Simulation summary

1. HfSnO4 (hafnium tin oxide) [P-42_1m]: mBEEF (remark: doubtful: it includes the strain energy of another functional's geometry) formation energy per atom -2.8 eV/atom
2. In4AlPSb4 [R3m]: r2SCAN+SOC formation energy per atom -0.2 eV/atom
3. RbBaP [P63/mmc]: MACE-MPA-0 (machine-learned potential) formation energy per atom -0.6 eV/atom
4. intermetallic Fe2PtPd [P4/mmm]: SevenNet-l3i5 (machine-learned potential) formation energy per atom -0.2 eV/atom
5. Ni3CuN [Pm-3m]: HSE formation energy per atom 0.0 eV/atom
6. TiTaGe (titanium tantalum germanide) [I4/mmm]: r2SCAN+rVV10 formation energy per atom -0.5 eV/atom
7. Ca3ZnN2O [P4/mmm]: LDA formation energy per atom -1.8 eV/atom
8. Al4BP5 [R3m]: LDA formation energy per atom -0.4 eV/atom
9. Na2Hg2TeSe [C2/m]: r2SCAN+rVV10 formation energy per atom -0.6 eV/atom
10. calcite-type SrCO3 [R-3c]: BLYP formation energy per atom -2.4 eV/atom; vs expt.: SrCO3 (Pnma): formation enthalpy -1220.1 kJ/mol (298 K)
11. BaSr2CaTe4 (barium strontium calcium telluride) [P2/m]: GGA-PBEsol formation energy per atom -1.7 eV/atom
12. CaIrP (calcium iridium phosphide) [P-6m2]: HSE (remark: doubtful: it includes the strain energy of another functional's geometry) formation energy per atom -1.0 eV/atom
13. intermetallic Ta2NbV3 [R-3m]: r2SCAN-L formation energy per atom 0.0 eV/atom
14. BeAu2GeO4 [I-4]: LDA (remark: doubtful: it includes the strain energy of another functional's geometry) formation energy per atom -1.2 eV/atom
15. Lu2ZrInO (lutetium zirconium indium oxide) [P4/mmm]: r²SCAN formation energy per atom -1.4 eV/atom
16. Mg2Zn3O5 [Imm2]: r2SCAN+rVV10 formation energy per atom -2.1 eV/atom
17. intermetallic TiFeMo [Imma]: LDA (remark: doubtful: it includes the strain energy of another functional's geometry) formation energy per atom -0.1 eV/atom
18. Ti4C2SbAs [P-6m2]: PET-OMat-S (machine-learned potential) formation energy per atom -0.8 eV/atom
19. SrLaAgAl [F-43m]: r²SCAN formation energy per atom -0.2 eV/atom
20. BeHg7SSe7 [P3m1]: r2SCAN+SOC formation energy per atom -0.3 eV/atom
21. Ta3C2 (tantalum carbide) [R-3c]: GGA-PBEsol formation energy per atom -0.6 eV/atom
22. VTaO4 (vanadium tantalum oxide) [I4_1md]: GGA-PBEsol formation energy per atom -2.7 eV/atom
23. YTiB4 (yttrium titanium boride) [Immm]: GGA-PBEsol formation energy per atom -0.8 eV/atom
24. SnHgSe2 (tin mercury selenide) [Pmmn]: rVV10 formation energy per atom -0.2 eV/atom